Calculated properties

r2SCAN gives monoclinic ZnCdMg₂Se₄ (Pm, no. 6) a calculated lowest direct bandgap of 2.149 eV.
GW (G0W0@PBE) gives orthorhombic scandium orthotantalate (Cmmm, no. 65) (-3% (100) biaxial strain, out-of-plane dimension fixed) a calculated lowest direct bandgap of 4.168 eV.
HSE06@PBE predicts that monoclinic AlGaIn₂N₄ (Cm, no. 8) (uniaxial strain ∥ [100]: +1%) has a calculated lowest direct bandgap of 1.718 eV.
PBEsol gives Sr3ReH7 (P63/mmc) (+1.5% uniaxial strain along [0001]) a calculated lowest direct bandgap of 0.916 eV.
HSE06 predicts that orthorhombic CuY₂KS₄ (Cmcm, no. 63) (-0.5% (001) biaxial strain) has a calculated lowest direct bandgap of 1.994 eV.
HSE06 gives monoclinic AlGaInN₃ (P2₁, no. 4) a calculated lowest direct bandgap of 2.916 eV.
PBE predicts that hexagonal LuH₃O₃ (P6₃, no. 173) (+3% (11-20) biaxial strain, out-of-plane dimension fixed) (remark: doubtful: a control may not isolate what it is meant to, or may not be quite as described) has a calculated lowest direct bandgap of 3.943 eV.
HSE06@PBE predicts that BaGeO3 (Amm2) (on the lattice of BaSiO3) has a calculated lowest direct bandgap of 3.926 eV.